[r²SCAN+rVV10] Ca2LaIr in Cmcm: unscreened plasma frequency = 1.80 eV, root mean square (RMS) electron velocity on the Fermi surface = 2.99 ×10⁵ m/s, ρ0 × λ = 48.6 ×10⁻¹⁶ Ω m², minimum plasma frequency = 1.63 eV, ωp,max = 1.89 eV, ρ0λ along the best axis = 41.0 ×10⁻¹⁶ Ω m²
[DFT-r2SCAN] YMg3Pt in P2_1/m, No. 11: unscreened plasma frequency = 3.79 eV, root mean square (RMS) electron velocity on the Fermi surface = 5.00 ×10⁵ m/s, ρ0 × λ = 18.9 ×10⁻¹⁶ Ω m², minimum plasma frequency = 3.33 eV, ωp,max = 4.39 eV, ρ0λ along the best axis = 14.8 ×10⁻¹⁶ Ω m²
[DFT-r2SCAN] Cu2TiSe3 in C2/m: avg. Bader vol. (Cu) = 13.5 Å^3, avg. Bader vol. (Ti) = 10.0 Å^3, avg. Bader vol. (Se) = 26.8 Å^3
[DFT-r2SCAN] CeYP2 in R-3m, No. 166: interband part of Im ε(ω) at a photon energy of 0.5 eV = 9.5, interband part of Im ε(ω) at a photon energy of 0.75 eV = 2.5, interband part of Im ε(ω) at a photon energy of 1 eV = 1.8, interband part of Im ε(ω) at a photon energy of 1.25 eV = 4.8, interband part of Im ε(ω) at a photon energy of 1.5 eV = 7.5, interband part of Im ε(ω) at a photon energy of 2 eV = 12
[DFT-r2SCAN] Ti6RhGa in Amm2, No. 38: Fermi-level DOS projected onto Ti 3d orbitals (per eV per Ti atom) = 0.73, Fermi-level DOS projected onto Rh 4d orbitals (per eV per Rh atom) = 0.32, Fermi-level DOS projected onto Ga 4s orbitals (per eV per Ga atom) = 0.024, Fermi-level DOS projected onto Ga 4p orbitals (per eV per Ga atom) = 0.22
[r²SCAN+U] NiP4O11 in P-1, No. 2: electron effective mass along b = 3.9 m0
[DFT-r2SCAN] Sr2P4O12·6H2O in P-1: first-order pressure coefficient of the electronic gap = 82.0 meV/GPa, calculated volumetric deformation potential of the energy gap = -3.40 eV, calculated slope of the minimum direct gap vs. ln(V/V0) = -2.44 eV, bulk modulus under hydrostatic loading = 41.4 GPa
[DFT-r2SCAN] Ti6CSe2 in C2/m, No. 12: 11 component of the elastic stiffness tensor in Voigt notation = 172 GPa, 12 component of the elastic stiffness tensor in Voigt notation = 113 GPa, 13 component of the elastic stiffness tensor in Voigt notation = 119 GPa, 22 component of the elastic stiffness tensor in Voigt notation = 256 GPa, 23 component of the elastic stiffness tensor in Voigt notation = 101 GPa, 33 component of the elastic stiffness tensor in Voigt notation = 251 GPa